DFT results

crystal, system, theory, remark, stable charge across the gap of β-Ga2O3 [e]
an O vacancy near the interface of amorphous Al2O3 on β-Ga2O3(-201), "1.0 Å into the amorphous Al2O3 from interface 2, at a site bonded to 3 Al", hybrid DFT (HSE06), one site in one model; shallow levels aren't counted; a lower structure may be missing, 2